[r²SCAN+rVV10] initially bare NiSi(010), in the setting Pnma, whose b is the shortest axis, after adsorbing 3.5 F per nm², 1.13 nm² cell (remark: from a provisional projection; the starting surface has a lower form): mean ICOHP of the intact back bonds to Ni, Si before the modification (surface Si bonded to 1 F of the added atoms) = -2.53 eV, mean ICOHP of the intact back bonds to Ni, Si after the modification (surface Si bonded to 1 F of the added atoms) = -2.45 eV